First-principles data

[HSEsol] IrPtNi3Al5 [P4mm, tetragonal], (110) slab, 6.2 Å film (remark: doubtful: it includes the strain energy of another functional's geometry): surface energy σ = 1.90 J/m²
[DFT (LDA)] Al3PAs2 [I-4m2, tetragonal], (100) slab, 4.0 Å film (remark: doubtful: it includes the strain energy of another functional's geometry): surface energy σ = 0.79 J/m²
[DFT-r2SCAN] NaLiTe [Pnma, orthorhombic], (010) slab, 9.1 Å film: surface energy σ = 0.44 J/m²
[SevenNet-l3i5 (machine-learned potential)] Mn3B4 [Immm, orthorhombic], (100) slab, 7.3 Å film: surface energy σ = 2.16 J/m²
[DFT-PBEsol] La2AgP2O [C2/m], (110) surface, 12.1 Å film: surface energy σ = 1.15 J/m²
[PET-OMat-S (machine-learned potential)] NiAuZn3 [P21/m, monoclinic], (010) slab, 7.3 Å film: surface energy σ = 1.15 J/m²
[DFT-PBEsol] TaNbMo2 [Cmm2, orthorhombic], (100) slab, 9.5 Å film: surface energy σ = 3.37 J/m²
[HSEsol] Ba2AuSe [Pmmn, orthorhombic], (100) slab, 9.1 Å film (remark: doubtful: it includes the strain energy of another functional's geometry): surface energy σ = 0.55 J/m²
[DFT-HSE06] Co4ZnGa3 [R-3m, rhombohedral], (11-20) slab, 8.0 Å film (remark: doubtful: it includes the strain energy of another functional's geometry): surface energy σ = 2.08 J/m²
[DFT-HSE06] TiIrAu [C2/m, monoclinic], (100) slab, 8.7 Å film (remark: doubtful: it includes the strain energy of another functional's geometry): surface energy σ = 2.02 J/m²
[DFT-PBEsol] HfPdAgIn [F-43m, cubic], (110) slab, 4.7 Å film: surface energy σ = 1.33 J/m²
[DFT-r2SCAN] Ta5W4 [I4/mmm], (110) surface, 20.5 Å film: surface energy σ = 2.91 J/m²
[r2SCAN+SOC] SrScAs [I4/mmm], (100) surface, 6.6 Å film (remark: doubtful: it includes the strain energy of another functional's geometry): surface energy σ = 0.85 J/m²
[DFT-HSE06] VNbO4 [C2/c, monoclinic], (110) slab, 8.8 Å film: surface energy σ = 1.12 J/m²
[DFT-HSE06] V5WRu4 [P4/mmm, tetragonal], (110) slab, 8.5 Å film (remark: doubtful: it includes the strain energy of another functional's geometry): surface energy σ = 2.76 J/m²
[DFT-PBEsol] Sc2IrCo [Fm-3m, cubic], (110) slab, 4.4 Å film: surface energy σ = 1.81 J/m²
[LDA (VWN)] L12 uranium trialuminide, (111) slab, 9.7 Å film (remark: not the ground state; doubtful: it includes the strain energy of another functional's geometry): surface energy σ = 1.73 J/m²
[PET-MAD-S 1.6+D3(BJ) (machine-learned potential)] ThIrBi [F-43m, cubic], (110) slab, 4.8 Å film: surface energy σ = 1.21 J/m²
[DFT-PBEsol] Mg3Y2Co2 [Cmmm], (100) surface, 7.4 Å film: surface energy σ = 1.25 J/m²
[HISS] zirconium(IV) nitride [R-3m, rhombohedral], (11-20) slab, 8.5 Å film (remark: doubtful: it includes the strain energy of another functional's geometry): surface energy σ = 2.32 J/m²
[DFT-r2SCAN] CaZnGe [P-6m2], (11-20) surface, 8.4 Å film (remark: doubtful: it includes the strain energy of another functional's geometry): surface energy σ = 1.13 J/m²
[HISS] Ni4ZnAl [C2/m], (100) surface, 7.6 Å film (remark: doubtful: it includes the strain energy of another functional's geometry): surface energy σ = 2.13 J/m²
[PET-MAD-S 1.6 (machine-learned potential)] Mg3Ir2CuIn3 [P-62m, hexagonal], (10-10) slab, 19.8 Å film: surface energy σ = 1.39 J/m²
[PET-OMAD-S (machine-learned potential)] Hf2ZnIn [P4/mmm, tetragonal], (110) slab, 8.5 Å film: surface energy σ = 1.62 J/m²
[DFT-r2SCAN] Ti3Sn [Cmcm], (110) surface, 5.0 Å film: surface energy σ = 1.63 J/m²
[DFT-PBEsol] LaRhSi [P213, cubic], (001) slab, 6.3 Å film: surface energy σ = 1.46 J/m²
[optB88-vdW] LaYGa2 [P4/mmm], (110) surface, 10.2 Å film (remark: doubtful: it includes the strain energy of another functional's geometry): surface energy σ = 1.06 J/m²
[MACE-MPA-0 (machine-learned potential)] UWC2 [Pnma, orthorhombic], (001) slab, 16.5 Å film: surface energy σ = 2.89 J/m²
[SevenNet-0 (machine-learned potential)] Ag5Al2 [R-3m, rhombohedral], (10-11) slab, 7.5 Å film (remark: doubtful: the cells may differ in a second way, such as a distortion that only some of them made, so their differences needn't come from the stated change): surface energy σ = 0.79 J/m²
[DFT-HSE06] HfZrO4 [I41/amd], (110) surface, 5.3 Å film: surface energy σ = 1.80 J/m²
[rVV10] NiBiTe [Pmn21, orthorhombic], (100) slab, 11.9 Å film (remark: doubtful: it includes the strain energy of another functional's geometry): surface energy σ = 0.79 J/m²
[HISS] Hg3ZnSe2Te2 [R3m], (11-20) surface, 8.8 Å film (remark: doubtful: it includes the strain energy of another functional's geometry): surface energy σ = 0.12 J/m²